Relaxed structures from a DFT study of interstitial C in Al4Sb3As (P-43m)

They can include metastable forms and reference structures, such as a clean host or a free molecule. Learned potentials proposed many of the starting structures, and made any amorphous part.

A periodic cell (Al48As12CSb36), relaxed in r2SCAN+rVV10:
97
Lattice="6.0351 12.0703 6.0351 6.0351 6.0351 -12.0703 -6.0351 12.0703 -6.0351" pbc="T T T"
Sb 0.026 15.122 -15.143
Sb 3.014 24.14 -15.031
Al 1.469 16.674 -13.531
Al 4.618 19.547 -13.484
Sb 3.026 15.091 -12.089
As -0.012 18.103 -12.102
Sb 3.015 21.111 -12.068
As 6.052 18.088 -12.035
Al 1.414 13.526 -10.689
Al 4.587 10.633 -10.64
Al 7.497 13.545 -10.581
Al -1.45 16.656 -10.644
Al 4.58 16.652 -10.61
Al 1.43 19.545 -10.636
Al 4.569 22.684 -10.606
Al 7.507 19.452 -10.504
Sb 2.92 24.296 -9.27
Sb 6.038 9.054 -9.081
Sb -2.985 12.094 -9.086
Sb 2.959 12.063 -9.115
Sb 0.014 15.099 -9.078
Sb 2.999 18.11 -9.058
Sb 6.015 15.089 -9.03
Sb 6.026 21.114 -9.048
Sb 8.991 17.939 -8.841
Al 1.44 22.784 -7.586
Al 4.534 25.611 -7.602
Al 4.573 7.472 -7.528
Al 1.424 10.627 -7.507
Al 7.45 10.593 -7.469
Al -1.423 13.533 -7.497
Al 4.526 13.487 -7.537
Al 1.45 16.657 -7.476
Al 4.527 19.601 -7.489
Al 7.487 22.701 -7.515
Al 7.273 16.546 -7.17
Sb 2.967 9.011 -6.085
As 5.879 11.953 -6.102
As -5.825 12.262 -6.11
C 7.787 15.067 -6.059
Sb -2.921 15.172 -6.051
Sb 9.06 21.138 -6.063
Sb 2.978 21.211 -6.094
As 6.006 24.173 -6.133
Sb -2.981 9.055 -6.044
As 0.007 12.076 -6.042
Sb 3.024 15.086 -6.037
Sb 9.819 15.064 -6.011
As 0.022 18.133 -6.029
As 5.912 18.212 -5.98
Al 7.244 13.623 -4.917
Al 1.426 7.453 -4.62
Al 4.503 10.549 -4.596
Al -1.427 10.629 -4.585
Al 1.457 13.514 -4.594
Al -4.453 13.634 -4.581
Al 4.56 16.672 -4.556
Al 10.898 16.972 -4.611
Al 1.477 19.588 -4.611
Al 7.464 19.597 -4.611
Al 4.597 22.728 -4.65
Al -1.4 16.707 -4.549
Sb 9.045 18.101 -3.094
Sb 0.021 3.03 -3.034
Sb -2.97 6.03 -3.022
Sb 3.02 6.043 -3.038
Sb 0.016 9.042 -3.027
Sb 6.025 9.053 -3.034
Sb 3.003 12.049 -3.014
Sb -2.98 12.09 -3.011
Sb 0.016 15.068 -3.01
Sb 6.006 15.055 -3.031
Sb 2.984 18.095 -2.999
Sb 0.018 21.105 -2.982
Sb 6.013 21.151 -3.05
Al 7.493 16.622 -1.511
Al -1.172 19.248 -1.455
Al 4.594 19.549 -1.482
Al 1.514 22.707 -1.468
Al 1.463 4.599 -1.447
Al -1.418 7.482 -1.441
Al 4.593 7.487 -1.449
Al 1.445 10.611 -1.432
Al 4.61 13.459 -1.438
Al 1.558 16.508 -1.422
As 6.04 18.079 -0.057
As 0.032 6.046 0.022
Sb 3.028 9.048 0.014
As 6.032 12.034 0.029
Sb 9.058 15.087 -0.036
Sb 3.07 14.955 0.077
As 0.185 17.916 0.065
Al 7.487 13.522 1.424
Al 4.611 16.644 1.417
Al 1.505 19.546 1.444
Al 4.553 10.608 1.517
Al 4.592 13.531 4.554

A periodic cell (Al48As12CSb36, charge -2), relaxed in r2SCAN+rVV10:
97
Lattice="6.0351 12.0703 6.0351 6.0351 6.0351 -12.0703 -6.0351 12.0703 -6.0351" pbc="T T T"
C 0.528 17.713 -17.572
Al 1.373 19.23 -16.73
Sb 3.048 18.072 -15.056
Al 1.459 16.621 -13.515
Sb 2.897 9.206 -12.069
As -0.005 18.106 -12.091
Sb 2.991 21.143 -12.096
Sb 3.022 15.066 -12.044
Al 4.601 10.62 -10.62
Al 1.425 13.496 -10.62
Al -1.451 16.656 -10.642
Al 4.595 16.651 -10.607
Al 1.433 19.557 -10.642
Al 4.547 22.733 -10.64
Sb 6.068 8.961 -9.153
Sb -0.015 15.08 -9.06
Sb 3.007 18.114 -9.057
Sb 5.997 21.159 -9.084
Sb 2.974 24.158 -9.052
Sb 3.017 12.064 -9.047
Sb 6.074 15.115 -9.02
Sb 6.028 27.124 -9.024
Al 7.447 10.592 -7.563
Al 4.576 7.488 -7.53
Al 1.431 10.624 -7.481
Al -1.49 13.524 -7.491
Al 4.585 13.53 -7.498
Al 1.427 16.658 -7.493
Al 7.578 16.68 -7.45
Al 4.583 19.574 -7.487
Al 1.436 22.696 -7.47
Al 7.372 22.786 -7.485
Al 4.546 25.608 -7.478
Sb 3.015 9.045 -6.05
As 6.022 12.046 -6.077
As 6.047 18.115 -6.054
As -0.021 12.071 -6.037
Sb -3.116 14.996 -5.999
Sb 3.013 15.097 -6.044
As -0.041 18.081 -6.049
Sb 2.982 21.103 -6.018
As 5.924 24.167 -5.994
Sb 9.152 15.147 -5.943
Al 7.503 13.518 -4.668
Al 11.011 16.827 -4.703
Al 1.45 7.463 -4.611
Al -1.445 10.587 -4.573
Al 4.577 10.626 -4.608
Al 1.432 13.523 -4.598
Al -1.522 16.625 -4.621
Al 4.604 16.662 -4.602
Al 7.518 19.545 -4.609
Al 1.37 19.55 -4.568
Al 4.496 22.698 -4.521
Sb 0.004 3.172 -3.139
Sb 6.053 15.068 -3.054
Sb 3.023 18.121 -3.062
Sb 9.166 18.07 -3.136
Sb 3.02 6.028 -3.02
Sb 0.027 9.03 -3.01
Sb 6.024 9.061 -3.025
Sb 3.017 12.082 -3.025
Sb -0.019 15.107 -3.04
Sb 6.045 21.129 -3.049
Sb 0.094 21.183 -2.924
Sb 2.903 24.105 -2.902
Al -1.456 7.472 -1.454
Al 4.571 7.493 -1.452
Al -1.477 13.532 -1.477
Al 4.588 13.538 -1.451
Al 1.434 16.7 -1.486
Al 7.548 16.664 -1.541
Al -1.454 19.607 -1.458
Al 4.593 19.575 -1.488
Al 1.452 4.583 -1.432
Al 1.466 10.615 -1.441
Al 1.329 22.866 -1.06
As -0.063 12.061 -0.066
As 6.077 18.132 -0.111
As 0.002 6.045 0.002
Sb 3.05 9.078 0.04
As 6.02 12.079 0.01
Sb 2.991 15.124 -0.041
Sb 9.016 15.091 0.007
As -0.012 18.122 -0.012
Sb 3.047 21.095 -0.01
Al 1.326 13.562 1.321
Al 4.587 16.751 1.337
Al 1.449 7.497 1.451
Al 4.62 10.646 1.54
Al 7.463 13.508 1.484
Al 1.455 19.564 1.451
Sb 2.854 12.143 2.853
Sb 3.02 6.05 3.017
Sb 3.005 18.1 3.005
Al 4.266 13.904 4.263
As 5.105 11.888 5.105

A periodic cell (Al48As12CSb36, charge -1, atomic moments summing to 0.4 μB), relaxed in r2SCAN+rVV10:
97
Lattice="6.0351 12.0703 6.0351 6.0351 6.0351 -12.0703 -6.0351 12.0703 -6.0351" pbc="T T T"
C 0.43 17.714 -17.672
Al 1.33 19.221 -16.77
Sb 0.044 15.012 -15.023
Al 1.473 16.628 -13.495
Sb 2.89 9.19 -12.051
As -0.006 18.102 -12.087
Sb 2.987 21.136 -12.102
Sb 3.03 15.062 -12.039
Al 4.542 22.727 -10.65
Al 4.987 28.787 -10.683
Al 4.604 10.618 -10.622
Al 1.428 13.501 -10.613
Al -1.448 16.652 -10.635
Al 4.594 16.657 -10.612
Al 1.431 19.556 -10.641
Sb 6.06 8.948 -9.162
Sb 3.02 12.06 -9.05
Sb -0.015 15.082 -9.051
Sb 3.002 18.11 -9.06
Sb 5.988 21.161 -9.085
Sb 2.979 24.165 -9.067
Sb 6.064 15.111 -9.03
Al 10.251 19.977 -7.849
Al 7.45 10.585 -7.569
Al 4.578 7.482 -7.525
Al 1.44 10.62 -7.48
Al -1.486 13.517 -7.489
Al 4.584 13.531 -7.499
Al 1.423 16.668 -7.485
Al 7.547 16.695 -7.478
Al 4.573 19.574 -7.495
Al 1.432 22.699 -7.49
Al 7.369 22.769 -7.477
Al 4.537 25.592 -7.465
As 6.043 12.063 -6.084
As 6.035 18.117 -6.06
Sb -2.946 8.983 -5.996
Sb 3.025 9.047 -6.05
As -0.015 12.067 -6.039
Sb -3.127 14.981 -6.008
Sb 3.009 15.098 -6.05
Sb 9.159 15.176 -5.984
As -0.047 18.092 -6.034
Sb 2.985 21.118 -6.032
As 5.932 24.164 -5.987
Al 7.51 13.55 -4.657
Al 1.46 7.467 -4.608
Al -1.422 10.596 -4.558
Al 4.59 10.638 -4.615
Al 1.437 13.522 -4.604
Al -1.527 16.615 -4.62
Al 4.59 16.666 -4.61
Al 7.512 19.52 -4.602
Al 1.383 19.574 -4.571
Al 4.505 22.689 -4.521
Sb 0.018 3.149 -3.146
Sb 6.045 15.085 -3.054
Sb 3.013 18.127 -3.064
Sb 9.18 18.051 -3.134
Sb 3.02 6.024 -3.018
Sb 0.034 9.027 -3.003
Sb 6.02 9.061 -3.032
Sb -3.02 12.035 -3.018
Sb 3.018 12.079 -3.033
Sb -0.02 15.101 -3.047
Sb 6.057 21.122 -3.048
Sb 0.064 21.203 -2.929
Sb 2.907 24.083 -2.888
Al -1.453 7.47 -1.452
Al 4.573 7.494 -1.454
Al -1.5 13.53 -1.504
Al 4.586 13.537 -1.463
Al 1.427 16.697 -1.496
Al 7.55 16.657 -1.533
Al -1.452 19.596 -1.464
Al 4.607 19.558 -1.501
Al 1.449 4.579 -1.433
Al 1.466 10.622 -1.443
Al 1.384 22.748 -1.053
As -0.082 12.065 -0.087
Sb 2.99 15.126 -0.057
As 6.085 18.13 -0.104
As 0.004 6.041 0.001
Sb 3.045 9.074 0.03
As 6.02 12.078 -0.005
Sb 9.019 15.084 0.017
As -0.012 18.119 -0.015
Al 1.299 13.581 1.291
Al 4.595 16.732 1.331
Al 1.448 7.498 1.447
Al 4.601 10.659 1.509
Al 7.473 13.481 1.479
Al 1.471 19.518 1.463
Sb 2.825 12.156 2.821
Sb 3.017 6.047 3.01
Sb 3.023 18.065 3.02
As 5.088 11.892 5.06

A periodic cell (Al48As12CSb36, charge +1, atomic moments summing to 0.4 μB), relaxed in r2SCAN+rVV10:
97
Lattice="6.0351 12.0703 6.0351 6.0351 6.0351 -12.0703 -6.0351 12.0703 -6.0351" pbc="T T T"
Sb 0.169 15.263 -15.064
Sb 3.028 24.051 -15.074
C 3.408 17.947 -14.692
Al 1.925 16.928 -13.763
Al 4.625 19.022 -13.475
Al 4.581 25.559 -13.521
As 0.158 18.1 -12.197
As -0.001 12.103 -12.092
Sb 3.028 15.14 -12.098
Sb 3.105 20.966 -12.133
As 6.037 24.143 -12.064
Al 4.473 10.73 -10.689
Al 1.426 13.576 -10.66
Al -1.369 16.688 -10.72
Al 4.598 22.663 -10.663
Al 7.516 13.487 -10.586
Al 1.466 19.53 -10.624
Al 7.488 19.557 -10.613
Al 7.468 25.643 -10.634
Al 4.619 16.56 -10.542
Sb 5.875 9.131 -9.059
Sb 6.024 21.113 -9.057
Sb 3.088 24.164 -9.068
Sb -0.03 9.076 -9.034
Sb 2.938 12.119 -9.009
Sb 6.065 15.013 -8.977
Sb -0.018 15.11 -9.047
Sb 3.041 18.077 -9.048
Sb 0.054 21.114 -9.035
Al 4.576 7.427 -7.463
Al -1.426 13.461 -7.493
Al 1.486 16.624 -7.475
Al 4.588 19.54 -7.477
Al 1.501 22.719 -7.484
Al 7.463 22.728 -7.517
Al 4.679 25.691 -7.529
Al 7.496 10.567 -7.427
Al 1.348 10.654 -7.407
Al 4.586 13.48 -7.423
Al 7.481 16.645 -7.442
Sb -3.021 15.168 -6.2
Sb 3.039 3.043 -6.066
Sb 3.023 9.079 -6.057
Sb 9.008 21.135 -6.059
As -0.019 6.071 -6.035
As 6.042 12.024 -5.992
Sb 3.032 15.082 -5.978
Sb 9.054 15.053 -6.024
As 0.041 18.058 -6.025
As 6.031 18.106 -6.01
Sb 3.03 21.119 -6.032
Sb -2.993 9.224 -5.863
As -0.127 12.065 -5.874
Al -5.141 13.792 -5.148
Al 1.413 7.545 -4.611
Al 1.446 13.496 -4.565
Al 7.485 13.501 -4.568
Al -1.395 16.603 -4.572
Al 10.596 16.62 -4.556
Al 1.467 19.536 -4.586
Al 7.46 19.572 -4.565
Al 4.594 22.711 -4.608
Al 4.595 10.588 -4.547
Al 4.584 16.684 -4.53
Al -1.695 10.892 -4.106
Sb -3.272 13.917 -3.271
Sb 3.062 6.086 -3.098
Sb -3.026 6.075 -3.031
Sb -0.027 9.105 -3.006
Sb 3.023 12.042 -2.993
Sb 6.038 15.082 -3.005
Sb 9.032 18.103 -3.024
Sb 0.011 21.086 -3.015
Sb 3.011 24.141 -3.037
Sb -0.066 14.931 -2.928
Sb 2.999 18.131 -2.945
Al 1.384 4.697 -1.563
Al 1.484 22.65 -1.476
Al 4.644 7.444 -1.444
Al -1.448 7.516 -1.446
Al 1.528 10.524 -1.413
Al 4.593 13.506 -1.443
Al 1.403 16.628 -1.433
Al 7.461 16.675 -1.44
Al 4.541 19.656 -1.356
As -0.002 6.071 -0.002
Sb 3.091 8.979 0.036
As 6.061 12.073 0
Sb 3.009 15.077 -0.007
As 0.124 11.898 0.126
Al 4.629 10.61 1.45
Al 7.506 13.541 1.426
Al 4.556 16.692 1.425
Sb 2.974 12.018 2.975
Sb 6.012 15.101 2.975
Al 4.477 13.539 4.478
As 5.849 11.955 5.842

A periodic cell (Al24As6CSb18), relaxed in r2SCAN+rVV10 with forces of up to 0.32 eV/Å left:
49
Lattice="-6.0351 -6.0351 6.0351 -6.0351 6.0351 6.0351 -6.0351 0 -12.0703" pbc="T T T"
Al -10.617 -1.439 -7.465
Al -7.477 1.397 -7.523
As -6.116 -0.299 -6.246
Sb -8.962 3.015 -6.051
Sb -9.122 -3.089 -6.045
As -12.051 -0.002 -6.026
Al -4.913 1.106 -4.709
Al -7.502 -1.594 -4.639
Al -10.573 1.458 -4.642
Al -10.591 -4.692 -4.537
Al -13.44 -1.469 -4.529
Sb -8.941 0.026 -3.129
Sb -12.059 2.981 -3.099
Sb -11.983 -3.046 -2.975
Sb -3.12 0.026 -3.043
Sb -6.131 -3.065 -2.924
Al -10.489 4.493 -1.621
Al -10.56 -1.319 -1.538
Al -13.536 1.493 -1.497
Al -7.7 -4.658 -1.379
Al -4.617 -1.478 -1.432
Al -16.611 -1.43 -1.419
Al -7.402 1.34 -1.424
As -11.992 0.129 -0.115
As -0.027 0.001 -0.021
Sb -8.996 2.985 -0.017
Sb -9.226 -2.851 0.146
As -6.013 -0.053 0.075
Al -12.889 -1.811 1.099
C -11.294 -3.042 1.162
Al -7.479 -1.429 1.541
Al -10.632 1.484 1.475
Al -4.594 1.462 1.482
Al -7.505 4.585 1.493
Sb -14.903 -0.177 2.843
Sb -3.024 -0.029 2.99
Sb -6.048 -3.012 3.074
Sb -9.064 0.042 3.058
Sb -6.025 3.036 3.071
Sb -11.961 -2.887 3.333
Al -7.537 -4.573 4.593
Al -7.47 1.457 4.623
Al -10.551 -1.274 4.802
Sb -9.068 3.01 6.043
Sb -9.023 -2.99 6.117
As -12.144 0.083 6.142
Al -10.636 1.485 7.536
Al -7.479 4.579 7.451
Sb -9.04 -0.005 9.039

A periodic cell (Al24As6CSb18), relaxed in r2SCAN+rVV10 with forces of up to 0.31 eV/Å left:
49
Lattice="-6.0351 -6.0351 6.0351 -6.0351 6.0351 6.0351 -6.0351 0 -12.0703" pbc="T T T"
Al -7.306 1.367 -7.613
Al -10.598 -1.426 -7.463
Sb -8.853 -2.879 -6.116
As -5.91 0.001 -6.079
As -12.05 0.003 -6.01
Sb -8.81 2.84 -6.043
Al -10.345 -4.619 -4.865
Al -7.366 -1.373 -4.585
Al -10.513 1.407 -4.619
Al -4.569 1.466 -4.582
Al -13.466 -1.44 -4.526
Sb -11.912 -3.132 -3.202
Sb -11.95 3.035 -3.105
Sb -8.988 -0.01 -2.988
Sb -15.045 -0.019 -2.925
Sb -3.081 0.018 -2.939
Al -10.602 -1.503 -1.514
Al -13.41 1.494 -1.504
Al -10.517 4.603 -1.491
Al -4.623 -1.456 -1.353
Al -7.456 1.463 -1.401
Al -16.408 -1.44 -1.109
As -0.802 -0.089 -0.154
As -12.027 -0.02 -0.051
Sb -9.048 -2.998 0.019
Sb -9.027 3.026 0.042
C -17.066 -0.042 0.076
As -6.042 0.035 0.091
Al -13.43 -1.485 1.433
Al -10.611 1.431 1.437
Al -7.482 -1.451 1.494
Al -4.663 1.526 1.583
Al -7.507 4.571 1.583
Sb -14.998 0.009 2.959
Sb -9.053 0.008 3.043
Sb -3.01 0.001 2.983
Sb -12.046 3.023 3.028
Sb -12.025 -3.011 3.066
Sb -6.072 -3.022 3.117
Sb -5.997 3.142 3.263
Al -7.832 -4.273 4.633
Al -10.721 -1.322 4.632
Al -7.498 1.448 4.641
Al -13.536 1.485 4.598
As -12.216 0.006 6.109
Sb -9.269 2.799 6.087
Sb -9.26 -2.798 6.2
Al -7.718 4.304 7.502
Al -10.758 1.3 7.632

A periodic cell (Al24As6CSb18, charge -2), relaxed in r2SCAN+rVV10:
49
Lattice="-6.0351 -6.0351 6.0351 -6.0351 6.0351 6.0351 -6.0351 0 -12.0703" pbc="T T T"
Sb -9.097 0.049 -8.986
Al -7.496 1.473 -7.467
Al -10.563 -1.434 -7.347
As -6.013 0.089 -6.056
As -12.075 -5.992 -5.953
Sb -9.1 3.061 -6.043
Sb -8.909 -2.944 -5.837
Al -10.827 1.621 -4.63
Al -10.582 -4.558 -4.53
Al -7.372 -1.178 -4.376
Sb -9.368 0.101 -3.129
Sb -12.107 -3.013 -3.018
Sb -2.95 0.071 -3.032
Sb -6.122 2.826 -2.942
Sb -12.217 3.094 -2.95
C -6.305 -1.216 -2.775
Al -7.057 0.389 -1.918
Al -4.73 -1.264 -1.579
Al -10.658 -1.449 -1.466
Al -13.572 1.434 -1.374
Al -10.643 4.529 -1.343
Sb -8.928 2.871 -0.197
Sb -8.98 -2.954 -0.041
As -12.113 -0.065 0.022
As -5.94 0.018 0.237
Al -10.591 1.487 1.29
Al -10.566 -4.507 1.423
Al -7.609 4.497 1.431
Al -13.527 -1.525 1.531
Al -7.439 -1.449 1.534
Al -1.543 -1.404 1.468
Al -4.606 1.568 1.582
Sb -9.16 -0.043 2.988
Sb -5.98 -3.002 3.121
Sb -15.151 -0.085 3.065
Sb -6.137 3.06 3.105
Sb -11.927 2.658 3.218
Al -7.46 -4.572 4.635
Al -10.713 -1.522 4.579
Al -7.618 1.437 4.59
Al -13.58 1.294 4.676
As -6.113 0.045 6.03
Sb -9.154 3.12 5.969
Sb -9.068 -2.995 6.065
As -12.103 -0.094 6.118
Al -7.508 -1.407 7.509
Al -10.655 1.488 7.455
Sb -9.105 0.042 9.064
Al -10.687 -1.391 10.647

A periodic cell (Al24As6CSb18, charge -1, atomic moments summing to 0.5 μB), relaxed in r2SCAN+rVV10 with forces of up to 0.17 eV/Å left:
49
Lattice="-6.0351 -6.0351 6.0351 -6.0351 6.0351 6.0351 -6.0351 0 -12.0703" pbc="T T T"
Al -7.421 -1.373 -10.653
Sb -8.974 0.014 -8.994
Al -10.535 -1.473 -7.449
Al -7.396 1.502 -7.449
Sb -8.931 -3.074 -6.056
As -11.965 -0.008 -5.994
As -5.986 -0.004 -6.013
Sb -8.849 3.131 -5.933
Al -10.531 -4.693 -4.673
Al -13.438 -1.458 -4.582
Al -7.398 -1.468 -4.584
Al -10.482 1.485 -4.626
Al -4.599 1.452 -4.523
Sb -11.971 -3.132 -3.145
Sb -8.938 0.009 -3.052
Sb -11.945 3.127 -3.13
Sb -2.999 -0.007 -2.997
Sb -6.033 -2.965 -2.876
Sb -6.009 2.922 -2.83
Al -10.531 -1.517 -1.655
Al -13.496 1.567 -1.744
Al -7.541 -4.537 -1.372
Al -16.509 -1.457 -1.442
Al -4.56 -1.407 -1.366
Al -10.576 4.559 -1.374
Al -7.493 1.388 -1.311
As -12.456 -0.36 -0.732
Sb -9.107 -2.953 0.076
As -6.011 -0.012 0.119
Sb -9.162 2.876 0.127
C -11.996 -0.017 1.12
Al -7.488 -1.433 1.54
Al -4.541 1.439 1.523
Al -7.515 4.508 1.482
Al -13.287 -1.334 1.72
Al -10.736 1.315 1.708
Sb -5.987 -3.012 3.034
Sb -15.091 -0.001 3.111
Sb -5.97 3.024 3.073
Sb -8.98 0.006 3.183
Al -7.447 -4.577 4.572
Al -10.589 -1.476 4.673
Al -7.388 1.463 4.678
As -12.138 -0.035 6.042
Sb -8.999 -3.048 6.088
Sb -9.015 3.035 6.079
Al -10.673 1.431 7.423
Sb -9.069 0.019 8.925
As -12.012 -0.014 11.976

A periodic cell (Al48As12CSb36, charge -1, atomic moments summing to 0.5 μB), relaxed in r2SCAN+rVV10:
97
Lattice="6.0351 12.0703 6.0351 6.0351 6.0351 -12.0703 -6.0351 12.0703 -6.0351" pbc="T T T"
Al 1.45 16.652 -13.545
Al 4.559 25.615 -13.495
Sb 3.013 15.06 -12.11
As -0.006 18.102 -12.105
Sb 3.019 21.124 -12.121
As 6.03 6.072 -12.037
Al 1.42 13.421 -10.747
Al -1.463 16.644 -10.678
Al 4.627 16.63 -10.694
Al 1.454 19.56 -10.673
Al 4.597 10.622 -10.648
Al 7.465 19.513 -10.621
Al 4.575 22.685 -10.648
Sb -0.006 14.985 -9.213
Sb 3.096 18.122 -9.172
Sb 6.033 9.056 -9.069
Sb 3.01 12.078 -9.103
Sb 6.052 15.092 -9.093
Sb 5.998 21.092 -9.076
Sb 2.991 24.112 -9.069
Sb 6.027 27.15 -9.067
Sb -3.011 12.091 -9.04
Sb 9.005 12.092 -8.994
Al 1.503 16.588 -7.778
Al 4.578 7.493 -7.506
Al 1.432 10.643 -7.529
Al 7.439 10.639 -7.479
Al -1.45 13.587 -7.476
Al 4.556 13.564 -7.531
Al 7.474 16.65 -7.485
Al 4.539 19.553 -7.475
Al 1.436 22.664 -7.476
Al 7.467 22.651 -7.534
Al 4.566 25.564 -7.523
As -0.397 17.703 -6.787
Sb 2.997 9.072 -6.08
As -0.004 12.086 -6.063
As 5.996 12.119 -6.082
Sb 2.964 15.136 -6.095
As 6.013 18.104 -6.052
Sb 9.046 21.117 -6.056
As 5.975 24.048 -6.105
Sb -3.014 9.068 -6.036
Sb 9.029 15.099 -5.999
Sb 2.877 21.003 -5.988
Sb -2.894 15.196 -5.921
C 0.034 18.134 -4.943
Al 1.397 7.486 -4.679
Al 4.569 10.675 -4.663
Al -1.44 10.641 -4.597
Al 1.438 13.537 -4.614
Al 7.449 13.51 -4.587
Al -4.548 13.574 -4.62
Al 4.545 16.67 -4.61
Al 10.616 16.675 -4.58
Al 7.466 19.552 -4.606
Al 4.498 22.634 -4.617
Al -1.276 16.811 -4.381
Al 1.317 19.457 -4.398
Sb 2.936 6.034 -3.155
Sb 6.056 9.141 -3.143
Sb 3.019 12.081 -3.054
Sb 0.042 3.02 -2.987
Sb 0.01 9.048 -3.049
Sb -3.026 12.075 -3.037
Sb 5.987 15.081 -3.042
Sb 3.048 18.093 -2.959
Sb 9.03 18.112 -3.021
Sb 6.011 21.125 -3.044
Sb 0.033 15.029 -2.947
Sb -0.01 21.192 -2.924
Al 4.54 7.549 -1.731
Al -1.432 7.472 -1.479
Al 1.498 10.588 -1.482
Al 7.451 16.643 -1.48
Al 1.533 4.582 -1.423
Al -1.437 13.468 -1.443
Al 4.571 13.508 -1.446
Al 1.476 16.63 -1.417
Al 4.588 19.559 -1.445
Al 1.447 22.752 -1.405
As 0.019 6.027 -0.027
Sb 3.076 9.002 -0.047
As 0.041 12.021 -0.043
As 6.028 12.059 -0.004
Sb 3.027 15.06 0.048
Sb 9.028 15.068 -0.046
As -0.003 18.103 -0.009
As 6.004 18.086 -0.033
Al 1.472 7.468 1.422
Al 4.597 10.595 1.444
Al 7.479 13.51 1.444
Al 1.448 19.552 1.431
Al 4.609 16.64 1.468
Sb 3.017 12.047 3.01
Sb 3.013 18.096 3.002
Al 4.591 13.511 4.575

A periodic cell (Al24As6CSb18, charge -1, atomic moments summing to 0.4 μB), relaxed in r2SCAN+rVV10 with forces of up to 0.12 eV/Å left:
49
Lattice="-6.0351 -6.0351 6.0351 -6.0351 6.0351 6.0351 -6.0351 0 -12.0703" pbc="T T T"
Al -7.347 1.216 -7.497
Sb -9.085 -3.038 -6.012
As -5.924 -0.169 -6.038
Sb -8.912 2.302 -5.756
Al -7.503 -1.465 -4.578
Al -10.88 1.188 -4.555
Al -4.665 1.443 -4.57
Al -10.694 -4.523 -4.492
Sb -12.024 3.056 -3.068
Sb -6.051 -2.986 -2.963
Sb -9.109 -0.062 -2.98
Sb -3.054 0.028 -2.998
Sb -12.179 -2.98 -2.926
Al -13.51 1.521 -1.503
Al -7.489 1.476 -1.518
Al -7.515 -4.545 -1.387
Al -10.667 -1.438 -1.375
Al -4.599 -1.41 -1.403
Al -10.475 4.5 -1.447
Al -16.526 -1.233 -1.13
C -15.065 -1.679 -0.013
As -6.078 0.038 0.014
As -11.983 0.196 -0.035
Sb -9.109 -3.013 0.058
Sb -8.906 3.027 0.077
Al -13.672 -1.148 1.168
Al -1.463 -1.42 1.434
Al -7.54 -1.407 1.454
Al -4.659 1.465 1.536
Al -10.58 1.551 1.48
Al -7.389 4.609 1.585
Sb -12.264 -2.903 2.819
Sb -6.091 -2.994 3.01
Sb -3.055 -0.052 3.027
Sb -9.097 0.026 3.042
Sb -15.091 0.072 3.059
Sb -5.903 3.096 3.258
Al -10.766 -1.442 4.518
Al -7.579 -4.507 4.606
Al -4.635 -1.479 4.619
Al -7.501 1.444 4.608
Sb -9.241 -3.015 6.017
As -6.236 -0.181 6.041
Sb -9.059 3.034 6.037
As -6.148 -5.881 6.096
As -12.095 0.03 6.064
Al -7.687 -1.523 7.531
Al -10.647 1.49 7.478
Sb -9.11 0.068 9.067

A periodic cell (Al48As12CSb36, charge -1, atomic moments summing to 0.5 μB), relaxed in r2SCAN+rVV10:
97
Lattice="6.0351 12.0703 6.0351 6.0351 6.0351 -12.0703 -6.0351 12.0703 -6.0351" pbc="T T T"
Al 1.244 19.309 -16.675
Sb 2.957 18.021 -15.067
Al 4.56 13.529 -13.514
Al 1.443 16.594 -13.466
Al 4.588 25.575 -13.507
As 0.025 12.055 -12.056
As 0.014 18.078 -12.054
Sb 3.025 21.116 -12.107
As 5.976 12.13 -12.037
Sb 3.013 15.059 -12.022
Al 4.599 16.7 -10.677
Al 4.577 10.624 -10.634
Al 1.438 13.509 -10.576
Al 7.462 13.542 -10.604
Al -1.45 16.648 -10.613
Al 1.444 19.58 -10.636
Al 4.581 22.685 -10.644
Sb 6.039 9.02 -9.101
Sb 6.023 15.14 -9.069
Sb 3.022 18.11 -9.093
Sb 6.043 21.112 -9.078
Sb 3.019 24.132 -9.061
Sb 3.024 12.047 -9.039
Sb 9.039 12.103 -9.036
Sb -0.028 15.075 -9.006
Sb 6.04 27.108 -9.034
Al 4.624 7.449 -7.494
Al 1.525 10.529 -7.485
Al 7.484 10.605 -7.524
Al -1.348 13.32 -7.517
Al 4.587 13.544 -7.507
Al 1.473 16.673 -7.5
Al 7.494 16.671 -7.491
Al 4.603 19.534 -7.514
Al 1.459 22.711 -7.468
Al 7.486 22.674 -7.485
Al 4.589 25.555 -7.47
As 6.02 12.054 -6.08
C -2.941 16.468 -6.076
As 11.919 17.929 -6.074
As 0.125 18.237 -6.109
Sb 3.07 21.129 -6.07
As 0.008 5.998 -6.004
Sb 3.073 8.994 -6.027
As 0.1 11.94 -6.046
Sb 9.002 15.035 -6.047
Sb 3.014 15.084 -6.037
As 6.041 18.092 -6.038
Sb 9.052 21.099 -6.037
Sb 3.023 27.126 -6.018
Sb -2.72 14.404 -5.611
Al -1.547 16.927 -4.847
Al 1.454 7.477 -4.596
Al -1.45 10.604 -4.587
Al 4.569 10.655 -4.609
Al 1.39 13.545 -4.599
Al 7.448 13.477 -4.602
Al 10.545 16.545 -4.558
Al 4.59 16.648 -4.588
Al 7.494 19.523 -4.586
Al 1.522 19.593 -4.595
Al 4.631 22.649 -4.601
Sb -0.123 15.218 -3.183
Sb 3.035 6.056 -3.048
Sb -0.002 9.035 -3.017
Sb 6.043 9.114 -3.042
Sb 3 12.104 -3.034
Sb 6.037 15.068 -3.016
Sb 3.025 18.088 -3.01
Sb 9.051 18.073 -2.997
Sb -0.004 21.093 -3.034
Sb 6.056 21.071 -3.005
Sb 3.032 24.055 -3.045
Sb 0.179 3.05 -2.809
Al -1.472 13.562 -1.578
Al 4.614 7.518 -1.504
Al 1.451 10.628 -1.469
Al 1.426 16.603 -1.487
Al 1.439 22.64 -1.454
Al 4.588 13.511 -1.434
Al 7.484 16.631 -1.426
Al 4.595 19.512 -1.429
Al 1.632 4.751 -1.203
As -0.014 12.111 -0.078
Sb 3.015 9.04 -0.018
As 6.051 12.082 0.033
Sb 3.061 15.107 0.025
As 0.013 18.082 -0.009
Sb 3.021 21.088 0.008
Al 4.587 10.61 1.437
Al 1.447 13.519 1.399
Al 7.497 13.529 1.519
Al 1.456 19.511 1.451
Al 4.685 16.591 1.552
Sb 3.017 12.08 2.988
Sb 3.039 18.068 3.023
Al 4.595 13.507 4.575
